Calculated properties

Within rev-vdW-DF2, Al(EtCp)(CH3) adsorbed on Al/Ru-terminated RuAl(110) (remark: this method missed its lab check; an adsorbate's ring lies on the surface, and has nearly left its metal; some starts fell apart, so it may be short-lived) is found to have a formation energy E_f with respect to solid aluminum and gaseous CH4 and H2 of 4.64 eV.

CH3C(C)CH2 adsorbed on Al-terminated D023-ZrAl3(110) was studied in RPBE//rev-vdW-DF2 (remark: the same calculation in rev-vdW-DF2 missed its lab check), where its formation energy (reference species: CH4(g), H2(g)) equals 5.06 eV.

Within HISS, V_Al near the interfaces of Si3N4 on polar-terminated Al0.25Ga0.75N (3.9 Å into the Al0.25Ga0.75N from interface 2, the N face, (000-1), of Al0.25Ga0.75N against Si3N4, at a site bonded to 4 N, Fermi level at the VBM of Al0.25Ga0.75N, against fcc Al) (remark: one site in one model; the defect moves or rebonds away from this site; not converged with the cell's size; a hybrid's energy for a metal is a doubtful reference; not checked against measurements) is found to have a formation energy of the -3 charge state of 17.15 eV.

O_i near the HfO2/GaN(0001) interface (1.0 Å into the amorphous HfO2 from interface 1, the Ga face, (0001), of GaN against HfO2, bonded to 2 Ga + 1 N at charge +2, bonded to 1 Ga + 2 Hf at charge -2, Fermi level at the VBM of GaN, against O2 molecules) was studied in HISS (remark: one site in one model; its depth differs with its charge; not checked against measurements), where its formation energy of the +2 charge state equals -1.28 eV and its formation energy of the +1 charge state equals -0.36 eV.

Al(acac) adsorbed on Al/Cu-terminated θ-CuAl2(101) (acac: acetylacetonate) was studied in RPBE//rev-vdW-DF2 (remark: the same calculation in rev-vdW-DF2 missed its lab check), where its formation energy relative to Al(s), CH4(g), H2O(g) and H2(g) equals 5.36 eV.

an interstitially incorporated N2 molecule in amorphous gallium-zinc oxide (Ga:Zn molar ratio of 1:5) (at a site beside a void where it rests at charge 0 as an N2 molecule, with N bonded to no metal, and N bonded to Zn at 2.44 Å, Fermi level at the conduction band minimum, against N2 gas) was studied in DFT-r2SCAN (remark: a learned potential made the glass; not checked against measurements; without dispersion; one site in one model), where its energy required to form the defect in charge state 0 equals 1.02 eV.

a single Si vacancy in the near-interface region of Si4O5N2 on (001)-oriented Si (1.0 Å into the Si from interface 1, at a site bonded to 1 O + 3 Si, Fermi level at the VBM of Si, against Si) was studied in DFT-r2SCAN (remark: one site in one model; a nearby site is lower; a lower state of another sort isn't counted; not checked against measurements), where its formation energy of the -1 charge state equals 4.01 eV.

Within DFT-HSE06, interstitial O near the interface of SiO2 on the polar faces of 4H-SiC (2.2 Å into the 4H-SiC from interface 2, the C face, (000-1), of 4H-SiC against SiO2, bonded to 3 Si at charge +2, bonded to 1 C + 2 Si at charge -2, Fermi level at the VBM of 4H-SiC, against O2 molecules) (remark: one site in one model; involves a charge that breaks a bond of the interface's own; not checked against measurements) is found to have a formation energy of the -1 charge state of 2.74 eV and a formation energy of the -2 charge state of 5.70 eV.

interstitial O near the interface of Al2O3 on Si(001) (0.6 Å into the Si from interface 2, the lower (001) face of Si against Al2O3, bonded to 2 Si at charge 0, bonded to 2 Al at charge -2, Fermi level at the VBM of Si, against O2 molecules) was studied in HISS (remark: one site in one model; not converged with the cell's size; its depth differs with its charge; not checked against measurements), where its formation energy of the -2 charge state equals -0.69 eV.

Ru(cyclo[CH2CHCHCHCHCH]) adsorbed on Ru/Si-terminated CsCl-type RuSi(110) precovered with 14.4 Si per nm² (0.97 nm² cell) was studied in r²SCAN+rVV10//rev-vdW-DF2 (remark: the same calculation in rev-vdW-DF2 missed its lab check on clean surfaces), where its formation energy E_f with respect to solid ruthenium and gaseous CH4 and H2 equals 5.79 eV and its ΔE_ads relative to the clean surface (positive = weaker adsorption) equals -1.01 eV.

a single silicon vacancy near the boundary between SiO2 and (110) Si0.75Ge0.25 epitaxially strained to Si (0.8 Å into the Si0.75Ge0.25 from interface 2, at a site bonded to 1 O + 3 Si, Fermi level at the VBM of Si0.75Ge0.25, against Si) was studied in DFT-r2SCAN (remark: one site in one model; includes a wider rearrangement of the stack; not converged with the cell's size; not checked against measurements), where its formation energy of the 0 charge state equals 2.22 eV.

Cu(CF3C(O)CC(CF3)O)(hfac) adsorbed on Al/Cu-terminated η2-CuAl(001) (axes b < c < a) (hfac: hexafluoroacetylacetonate) was studied in r²SCAN+rVV10//rev-vdW-DF2 (remark: the same calculation in rev-vdW-DF2 missed its lab check; some starts fell apart, so it may be short-lived), where its formation energy relative to Cu(s), H2O(g), CH4(g), HF(g) and H2(g) equals 16.59 eV.

Within r²SCAN+rVV10//rev-vdW-DF2, atomic H adsorbed on Ni-terminated δ-Ni2Si(100) (axes b < a < c) precovered with 5.7 CO per nm² (1.05 nm² cell) (remark: the same calculation in rev-vdW-DF2 missed its lab check on clean surfaces) is found to have a formation energy E_f with respect to gaseous H2 of -0.28 eV and a ΔE_ads relative to the clean surface (positive = weaker adsorption) of 0.06 eV.

N substituting for O near the a-HfO2/a-In3GaZn2O8 interface (0.5 Å into the amorphous In3GaZn2O8 from interface 1, at a site bonded to 1 Ga + 1 Hf + 1 Zn, Fermi level at the VBM of amorphous In3GaZn2O8, against N2 molecules and O2 molecules) was studied in DFT-HSE06 (remark: one site in one model; includes a wider rearrangement of the stack; not checked against measurements), where its formation energy of the -1 charge state equals 6.82 eV.

Ga on Al's site near the interface of amorphous Al2O3 on amorphous InGaZn4O7 (0.0 Å into the amorphous InGaZn4O7 from interface 2, at a site bonded to 4 O, Fermi level at the VBM of amorphous InGaZn4O7, against α-Ga and fcc Al) was studied in DFT-HSE06 (remark: one site in one model; a hybrid's energy for a metal is a doubtful reference; not checked against measurements), where its formation energy of the 0 charge state equals 3.01 eV.

Within rev-vdW-DF2, CH3CHOH adsorbed on Rh(111) precovered with 3.0 PF3 per nm² (1.01 nm² cell) (remark: this method missed its lab check on clean surfaces) is found to have an E_f [CH4(g)/H2O(g)/H2(g) reference] of 1.13 eV and a ΔE_ads relative to the clean surface (positive = weaker adsorption) of -0.16 eV.

Within HISS, an O vacancy near the interface of Hf0.5Zr0.5O2/SiO2 on the Si(001) substrate (0.9 Å into the amorphous SiO2 from interface 2, the first interface of SiO2 with Hf0.5Zr0.5O2, at a site bonded to 1 Si + 1 Zr, Fermi level at the VBM of Si, against O2 molecules) (remark: one site in one model; includes a wider rearrangement of the stack; not checked against measurements) is found to have a formation energy of the +2 charge state of 2.17 eV.

Within RPBE//rev-vdW-DF2, atomic O adsorbed on Ir(100) (remark: the same calculation in rev-vdW-DF2 missed its lab check) is found to have a formation energy (reference species: H2O(g), H2(g)) of 0.67 eV.

Within optB88-vdW//rev-vdW-DF2, SiH3SiH2 adsorbed on Si-terminated NiSi2(111) precovered with 15.6 Ni per nm² (1.15 nm² cell) (remark: the same calculation in rev-vdW-DF2 missed its lab check on clean surfaces) is found to have a formation energy (reference species: SiH4(g), H2(g)) of -2.03 eV and a ΔE_ads relative to the clean surface (positive = weaker adsorption) of -1.29 eV.

a single Ge vacancy in the near-interface region of Al2O3 on (001)-oriented Ge (7.6 Å into the Ge from interface 1, the upper (001) face of Ge against Al2O3, at a site bonded to 4 Ge, Fermi level at the VBM of Ge, against Ge) was studied in DFT-r2SCAN (remark: one site in one model; a nearby site is lower; a lower state of another sort isn't counted; not converged with the cell's size; not checked against measurements), where its formation energy of the -3 charge state equals 2.82 eV.

Within RPBE//rev-vdW-DF2, cyclo[CH(SiI)CHCHCHCH](ads) on Mo5Si3(110), Si-terminated (remark: the same calculation in rev-vdW-DF2 missed its lab check; a bond is so stretched that an adsorbate may be little more than its pieces) is found to have an E_form using HI, SiH4, CH4 and H2 gases as references of 5.74 eV.

HCO/Ru(10-15) with 1.8 acac nm⁻² preadsorbed (1.69 nm² cell, acac: acetylacetonate) was studied in r²SCAN+rVV10//rev-vdW-DF2 (remark: the same calculation in rev-vdW-DF2 missed its lab check on clean surfaces), where its E_f [CH4(g)/H2O(g)/H2(g) reference] equals 0.59 eV.

interstitial H near the interface of Al2O3 on cation-terminated In0.5Ga0.5As(001) (5.1 Å into the amorphous Al2O3 from interface 1, the upper cation-terminated (001) face of In0.5Ga0.5As against Al2O3, bonded to 1 O at charge +1, bonded to 2 Al at charge -1, Fermi level at the VBM of In0.5Ga0.5As, against H2 molecules) was studied in DFT-r2SCAN (remark: one site in one model; not checked against measurements), where its formation energy of the -1 charge state equals 2.35 eV.

Within rev-vdW-DF2, CNH adsorbed on Si/Ti-terminated Ti5Si3(0001) (remark: this method missed its lab check; the program warned about an electronic state; an adsorbed atom has sunk below the surface) is found to have an E_f [CH4(g)/NH3(g)/H2(g) reference] of -0.16 eV.

Within optB88-vdW//rev-vdW-DF2, SiHCl2 on the Si-terminated IrSi(011) surface (axes b < a < c) with a precoverage of 19.1 Ir per nm² (1.57 nm² cell) (remark: the same calculation in rev-vdW-DF2 missed its lab check on clean surfaces; an adsorbed state may be short-lived) is found to have an E_f [HCl(g)/SiH4(g)/H2(g) reference] of -3.70 eV.

Within RPBE//rev-vdW-DF2, TaI on Si-precovered (15.7 nm⁻²), Si-terminated TaSi2(10-12) (1.53 nm² cell) (remark: the same calculation in rev-vdW-DF2 missed its lab check on clean surfaces; the surface itself rearranges; the layer rearranges into a lower form than its reference; the layer is metastable) is found to have a formation energy E_f with respect to solid tantalum and gaseous HI and H2 of -1.78 eV and a ΔE_ads relative to the clean surface (positive = weaker adsorption) of -0.16 eV.

O_i near the Al2O3/GaN(0001) interface (0.2 Å into the amorphous Al2O3 from interface 2, the N face, (000-1), of GaN against Al2O3, bonded to 3 Al at charge 0, bonded to 4 Al at charge -2, Fermi level at the VBM of GaN, against O2 molecules) was studied in HISS (remark: one site in one model; the defect moves or rebonds away from this site; not checked against measurements), where its formation energy of the 0 charge state equals -0.41 eV.

Within rev-vdW-DF2, SiH3SiHSiH3 adsorbed on Si-terminated Mo3Si(110) precovered with 5.9 I per nm² (1.35 nm² cell) (remark: this method missed its lab check on clean surfaces; an adsorbate has partly split) is found to have a formation energy (reference species: SiH4(g), H2(g)) of 0.47 eV and a ΔE_ads relative to the clean surface (positive = weaker adsorption) of 2.57 eV.

a Si vacancy near the interface of SiO2 on Si(001) (model 3) (3.4 Å into the Si from interface 1, at a site bonded to 4 Si, Fermi level at the VBM of Si, against Si) was studied in HISS (remark: one site in one model; includes a wider rearrangement of the stack; not checked against measurements), where its formation energy of the -1 charge state equals 5.10 eV and its formation energy of the -2 charge state equals 6.73 eV.

Within DFT-r2SCAN, an In vacancy near the interface of Al2O3 on In-terminated InP(001) (1.2 Å into the InP from interface 1, the upper cation-terminated (001) face of InP against Al2O3, at a site bonded to 2 O + 2 P, Fermi level at the VBM of InP, against tetragonal In) (remark: one site in one model; not checked against measurements) is found to have a formation energy of the -1 charge state of 3.20 eV, a formation energy of the -2 charge state of 4.55 eV and a formation energy of the -3 charge state of 5.92 eV.

SiH3 adsorbed on Si-terminated HfSi(210) (axes b < c < a) was studied in RPBE//rev-vdW-DF2 (remark: the same calculation in rev-vdW-DF2 missed its lab check), where its formation energy (reference species: SiH4(g), H2(g)) equals -0.43 eV.

Within rev-vdW-DF2, SiH3SiH2SiH2 adsorbed on Si-terminated MnP-type RhSi(011) (axes b < a < c) precovered with 4.4 PF3 per nm² (1.58 nm² cell) (remark: this method missed its lab check on clean surfaces) is found to have a formation energy (reference species: SiH4(g), H2(g)) of -0.40 eV and a ΔE_ads relative to the clean surface (positive = weaker adsorption) of 1.44 eV.